DFT results

Task: estimate the r2SCAN meta-GGA result for an O atom (bonded to 1 In and 3 Ga; 2.56 Å from the defect) at interstitial H (charge -1; as H on metal; nearest metals In at 1.8 Å, In at 1.8 Å, Ga at 2.7 Å, Ga at 3.1 Å and In at 3.2 Å) in amorphous form of InGaZnO4 (remark: not checked against measurements; a learned potential made the glass; usually not the lowest form at this charge; without the cell's charged background, about 0.2 eV higher per unit of positive charge; with the core hole its sign may differ).
Answer: initial-state O 1s core-level shift (CLS) from the mean O binding energy in the defect-free film -0.11 eV and initial-state oxygen 1s core-electron binding energy minus that of the same atom without the defect 0.14 eV